Calculated properties

RPBE//rev-vdW-DF2 run on the reaction Ti(CH3CH(CH3)O)(NH)* → Ti(CH3CH(CH3)O)* + NH* on N/Ti-terminated TiN(100) finished: forward activation barrier from the adsorbed reactant = 2.38 eV
DFT (PBEsol) run on cobalt disilicide in Fm-3m, oxygen displaced off-center from the cobalt lattice site (remark: not checked against measurements) finished: E_f − E_f,min for O sites, Co-rich limit bounded by zero native defect formation energy = 0.10 eV, E_f − E_f,min for O sites, Si-rich limit bounded by zero native defect formation energy = 0.00 eV, formation energy relative to the most stable O site, at the midpoint of the chemical potential range = 0.00 eV
r2SCAN meta-GGA run on amorphous InGaZnO4 of low density (5.24 g/cm³), Zn atom (bonded to 4 O at 1.93 to 2.02 Å) (the higher in coupling of 2 such), defect-free, quenched sample 8 (remark: such values missed their lab check; a learned potential made the glass) finished: ⁶⁷Zn C_Q = -16.8 MHz, electric field gradient asymmetry parameter = 0.80
PBE0-D3(BJ) on r²SCAN+rVV10 geometries run on amorphous-phase Si2N2O, one Kr atom (remark: not checked against measurements; a learned potential made the glass; in some cells counted from a lower form of the glass) finished: ΔE_sol (free gas → lowest-energy site, negative if exothermic, median over 5 cells) = 0.52 eV
HSE06 on r²SCAN+rVV10 geometries run on lanthanum-doped ZrO2, monoclinic P21/c polymorph, 6.25% cation-site substitution, 1.56% of O sites vacant as compensation, lattice-matched to the polar phase's (111) plane under +2% biaxial strain, own minimum-energy orientation, cation disorder from a single Zr30La2O63 SQS (remark: not checked against measurements) finished: computed electronic band gap (counting any defect levels) = 5.03 eV
HSE06 on r²SCAN geometries run on non-crystalline In–Ga–Zn oxide with [In]:[Ga]:[Zn] = 2:1:2, O atom (bonded to 2 In, 1 Ga and 1 Zn; 3.04 Å from the defect) at an O vacancy (charge 0; the missing O was bonded to 3 In and 1 Ga; nearest metals Ga at 1.6 Å, In at 1.9 Å, In at 2.4 Å, In at 2.4 Å and Ga at 3.5 Å) (remark: such values missed their lab check; a learned potential made the glass) finished: ¹⁷O NMR quadrupolar coupling parameter C_Q = 3.01 MHz
RPBE//rev-vdW-DF2 run on scission of SiH2F* into SiH2* and F* on the (011) face of IrSi terminated by Si (axes b < a < c) (remark: the saddle has no imaginary mode on a rigid slab) finished: forward activation barrier from the adsorbed reactant = 0.43 eV
TASK run on stack of pseudomorphic Si on Si0.75Ge0.25(001), interface no. 2 (remark: not checked against measurements) finished: conduction band offset (CBM of Si less that of Si0.75Ge0.25) = -0.22 eV
optB88-vdW//rev-vdW-DF2 run on CH3CHO adsorbate on Co(0001) (remark: the same calculation in rev-vdW-DF2 missed its lab check) finished: E_ads (negative if bound) = -0.97 eV, formation energy relative to CH4(g), H2O(g) and H2(g) = 1.52 eV
ωB97M-V//ωB97X-D3(BJ) run on Zn(NH2) + H⁺ + 2e⁻ channel in the electron ionization of gas-phase ZnH(NH2) (remark: not checked against measurements) finished: thermochemical threshold E_th(0 K) = 16.97 eV
RPBE run on Mo3Al8 in C2/m, V_AlV_Mo, beta = 101° (remark: the same calculation in r2SCAN missed its lab check on diffusion in compounds; uses lower magnetic states in which it wasn't relaxed) finished: effective formation energy at 300 °C and exact stoichiometry = 2.81 eV
DFT (PBEsol) run on 4H-carborundum, H interstitial migration, path: the lowest for long-range travel within one plane, charge -1 (remark: not checked against measurements) finished: migration energy barrier = 2.29 eV
r²SCAN molecular dynamics run on HfO2(-111) (monoclinic, clean surface), one impact of a neutral 25 eV Ar atom, incident along the normal, aimed at a point 0.1 Å from the highest Hf atom, on a line that passes 1.69 Å from O at the top and 0.10 Å from Hf 0.9 Å below the top, slab at 0 K, depths below the host's highest atom, negative above it (remark: one trajectory, not a mean) finished: change in potential energy ΔU at t = 1.2 fs = -0.02 eV, change in potential energy ΔU at t = 7.1 fs = -0.04 eV, change in potential energy ΔU at t = 13 fs = 0.05 eV, change in potential energy ΔU at t = 19 fs = 0.95 eV, change in potential energy ΔU at t = 25.2 fs = 8.05 eV, change in potential energy ΔU at t = 31.1 fs = 20.63 eV
rev-vdW-DF2 on r²SCAN+rVV10 geometries run on single Hf atom on free-standing graphene with a C monovacancy whose 3 edge atoms are substituted by N (remark: the same calculation in r2SCAN+rVV10 missed its lab check) finished: depth of the deepest binding site below the free-atom energy (positive if bound) = 6.45 eV, ΔE_TS for atom permeation, referenced to the gas-phase atom = -4.79 eV, relative energy of the deepest site (zero: adatom on pristine sheet) = -4.83 eV, relative energy of the pass-through transition state (zero: adatom on pristine sheet) = -3.17 eV
DFT (PBEsol) run on polar orthorhombic (Pca21) Hf0.5Zr0.5O2 with Mg on 3.12% of the cation sites and compensating vacancies on 1.56% of the O sites, (001)-oriented film, ε = -2% (biaxial), one Zr16Hf15MgO63 special quasirandom structure, monodomain, x1 along the long cell axis, x3 along P referenced to fluorite (remark: not checked against measurements) finished: stiffness tensor element c11 = 422 GPa, stiffness tensor element c22 = 384 GPa, stiffness tensor element c33 = 406 GPa, stiffness tensor element c23 = 148 GPa, stiffness tensor element c13 = 138 GPa, stiffness tensor element c12 = 192 GPa
ωB97M-V//r²SCAN+rVV10 run on β-Si3N4(0001) slab carrying 6.0 OH and 6.0 NH surface groups per nm², reaction O-H* + HfCp(OMe)3 → O-Hf(OMe)3* + CpH (HfCp(OMe)3 = (cyclopentadienyl)trimethoxohafnium), 1.50 nm² periodic slab model (remark: not checked against measurements; the slab has a lower form) finished: reaction energy with the products still adsorbed, referenced to the separated reactants = -0.96 eV, ΔE, separated reactants → separated products = -0.48 eV, ΔE_rxn (separated reactants → separated products, surface annealed) = -0.62 eV, gaseous product desorption energy = 0.48 eV
HSE06 on r²SCAN+rVV10 geometries run on layered hexagonal (held flat) AlN with Mg on 16.7% of the cation sites and Ta on 8.33% of the cation sites, clamped to the wurtzite phase's (0001) plane at -2% biaxial strain, one quasi-random Al36Mg8Ta4N48 cell (remark: not checked against measurements) finished: anion-aligned VBM shift from the wurtzite film = 0.91 eV, anion-aligned CBM shift from the wurtzite film = -0.54 eV
DD-RSH-CAM run on CuAu-I Ga0.5Al0.5As, Ta replacing Ga (Ta_Ga), ordered phase of the alloy finished: luminescence band width at 300 K for capture of an electron by the defect with charge +1 = 0.21 eV
CCSD(T)//ωB97X-D3(BJ) run on gas-phase dissociative electron attachment e⁻ + SnHMe → SnMe + H⁻ (remark: not checked against measurements) finished: thermochemical threshold E_th(0 K) = 1.88 eV
r²SCAN+rVV10 run on single Sn atom on free-standing ML 1T-PtSe2 with a top-bottom Se vacancy pair at the shortest possible separation (remark: not checked against measurements; leaving the opening costs more) finished: permeation barrier across the sheet, referenced to the landing site = 1.35 eV
HSE06 on r²SCAN geometries run on non-crystalline In–Ga–Zn oxide with [In]:[Ga]:[Zn] = 10:1:1, In atom (bonded to 4 O; to 5 O without the defect; 2.31 Å from the defect) at an O vacancy holding one H (charge +1; as H on metal; the missing O was bonded to 3 In; nearest metals In at 1.8 Å, In at 2.2 Å, In at 2.3 Å, In at 3.2 Å and In at 3.6 Å) (remark: such values missed their lab check, which had only other elements; a learned potential made the glass) finished: QCC C_Q for In-115 = -310 MHz
r²SCAN+rVV10 run on Y-substituted wurtzite Al0.67Sc0.33N (16.7% cation-site substitution), (0001) layer biaxially strained by +3%, one Al24Sc16Y8N48 quasirandom cell, no configurational averaging finished: mean atomic charge of Al from Bader analysis = 2.48 e, mean atomic charge of Sc from Bader analysis = 1.89 e, mean atomic charge of Y from Bader analysis = 1.98 e, mean atomic charge of N from Bader analysis = -2.20 e
r2SCAN meta-GGA run on (Al, V):ZrO2, antipolar orthorhombic Pbca, Al/(all cations) = 9.38%, V/(all cations) = 9.38%, stress-free, Zr26Al3V3O64 SQS supercell, one configuration (remark: not checked against measurements) finished: smallest pseudocubic lattice constant = 4.994 Å, intermediate pseudo-cubic cell parameter = 5.080 Å, length of the longest pseudocubic cell edge = 5.234 Å
rev-vdW-DF2//r²SCAN+rVV10 run on monolayer MoS2, after adsorbing 1.4 F per nm², reaction HF(g) → F(surface) + 1/2 H2(g), 1.40 nm² cell (remark: not checked against measurements) finished: mean energy of reaction for building up this coverage from zero = 1.83 eV
PBE0-D3(BJ)//ωB97X-D3(BJ) run on gaseous TaH, name: tantalum monohydride (remark: the singlet is spin-contaminated, so the true gap is probably about twice this; a ground state's spin is unsure) finished: E_el(S = 0) − E_el(S = 1) = 0.19 eV
r²SCAN + spin-orbit coupling run on NiNbAs2 in Pnma, after r2SCAN structural relaxation, unit cell with b < a < c finished: ρ₀λ product along a (constant mean free path approximation) = 24.0 ×10⁻¹⁶ Ω m², product of bulk resistivity and electron mean free path for current along b, with constant mean free path = 21.9 ×10⁻¹⁶ Ω m², ρλ along the c axis at constant λ = 32.9 ×10⁻¹⁶ Ω m², ρλ product (constant mean free path, from the direction-averaged conductivity) = 25.5 ×10⁻¹⁶ Ω m²
harmonic transition-state theory on rev-vdW-DF2 run on reaction IrCl(CO)3* + H* → Ir(CO)3* + HCl* on the Al/Ir-terminated IrAl(110) surface (remark: this method missed its lab check on barriers; an earlier saddle may be higher) finished: log10 of the forward rate constant in s⁻¹ at 200 °C, per site at unit coverages = 3.6, log10 of the forward rate constant in s⁻¹ at 300 °C, per site at unit coverages = 5.4, log10 of the forward rate constant in s⁻¹ at 400 °C, per site at unit coverages = 6.6, common logarithm of the rate constant of the back reaction in s⁻¹ per site, at 300 °C and unit coverages = 10.7
collision-limit rate theory on ωB97M-V//ωB97X-D3(BJ) run on gas-phase ligand exchange AlH(CH3)2 + AlH(CH3)2 → AlH2(CH3) + Al(CH3)3 (remark: not checked against measurements; no saddle was found, and the real rate may be far lower; the pair may be trapped as a complex) finished: log10 of an upper limit on the reaction probability per collision at 100 °C in the high-pressure limit = -0.5, log10 of an upper limit on the reaction probability per collision at 200 °C in the high-pressure limit = -0.5, log10 of an upper limit on the reaction probability per collision at 300 °C in the high-pressure limit = -0.5, log10 of an upper limit on the reaction probability per collision at 400 °C in the high-pressure limit = -0.5
r²SCAN on r²SCAN+rVV10 geometries run on clean Ru(0001), Si atom (bonded to 3 Cl and Si; one of 2 alike) of intact adsorbed Si2Cl6, coverage 0.99 × 10¹⁴ cm⁻² (remark: at best metastable, as a reacted form is lower) finished: Si Bader charge (ground state) = 2.25 e, net Bader charge of the core-ionized silicon atom, core-hole charge included = 1.22 e, screening electrons gained by the adsorbate with the core hole (Bader count, which overstates charge transfer) = 0.83, difference between the highest and lowest initial-state Si 2p3/2 shifts of like atoms = 0.07 eV
transition-state theory on HSE06-D3(BJ)//r²SCAN+rVV10 run on a-TiO2 with a surface OH coverage of 4.1 per nm², reaction O-H* + Hf(OiPr)4 → O-Hf(OiPr)3* + iPrOH (Hf(OiPr)4 = tetraisopropoxohafnium), 1.46 nm² supercell, gas pressure 10 Pa (remark: not checked against measurements; includes a surface proton's move; one patch of a glass that a learned potential made; the path is probably at a poor site) finished: Arrhenius activation energy for product desorption into the gas phase at 250 °C = 0.90 eV, log10 of the desorption rate constant of the gaseous product in s⁻¹ at 250 °C = 9.2
rev-vdW-DF2//r²SCAN+rVV10 run on otherwise clean Si(001)-2×1 in which one P atom sits in the nearest like top site that has no bond to the site, reaction SiH2* → SiH* + H* (decomposition of an adsorbed fragment; the group's H moves to a surface Si atom that is bonded to its site) bridging neighbouring atoms of two dimers in one row (Si and Si), 2.36 nm² simulation cell (remark: r2SCAN+rVV10 missed its lab check on barriers; a structure isn't fully relaxed) finished: activation energy of the reverse reaction = 0.75 eV
ωB97M-V//ωB97X-D3(BJ) run on gas-phase dissociative ionization e⁻ + HfCp2Me → HfCpMe + Cp⁺ + 2 e⁻ (remark: not checked against measurements; spin-contaminated) finished: thermochemical threshold E_th(0 K) = 12.99 eV